- gaseous RuCl(CO)4, name: tetracarbonylchlororuthenium: G0W0@ωB97X-D3(BJ)//ωB97X-D3(BJ) (remark: not checked against measurements) binding energy of occupied level 19 (counted from the highest, with levels of like energy grouped) 20.0 eV, binding energy of occupied level 20 (counted from the highest, with levels of like energy grouped) 23.2 eV, binding energy of occupied level 21 (counted from the highest, with levels of like energy grouped) 35.8 eV
- gaseous Rh(MeCp), name: (methylcyclopentadienyl)rhodium: G0W0@ωB97X-D3(BJ)//ωB97X-D3(BJ) (remark: not checked against measurements) binding energy of occupied level 19 (counted from the highest, with levels of like energy grouped) 17.7 eV, binding energy of occupied level 20 (counted from the highest, with levels of like energy grouped) 21.1 eV, binding energy of occupied level 21 (counted from the highest, with levels of like energy grouped) 22.1 eV, binding energy of occupied level 22 (counted from the highest, with levels of like energy grouped) 23.6 eV, binding energy of occupied level 23 (counted from the highest, with levels of like energy grouped) 26.5 eV
- gaseous AlCl(NEt2), name: chloro(diethylamido)aluminium: G0W0@ωB97X-D3(BJ)//ωB97X-D3(BJ) (remark: not checked against measurements) binding energy of occupied level 19 (counted from the highest, with levels of like energy grouped) 24.5 eV, binding energy of occupied level 20 (counted from the highest, with levels of like energy grouped) 27.5 eV
- gaseous Mo(NtBu)2(NH2)2, name: diamidobis(tert-butylimido)molybdenum: G0W0@ωB97X-D3(BJ)//ωB97X-D3(BJ) (remark: not checked against measurements) binding energy of occupied level 19 (counted from the highest, with levels of like energy grouped) 22.2 eV, binding energy of occupied level 20 (counted from the highest, with levels of like energy grouped) 22.6 eV, binding energy of occupied level 21 (counted from the highest, with levels of like energy grouped) 25.3 eV, binding energy of occupied level 22 (counted from the highest, with levels of like energy grouped) 26.4 eV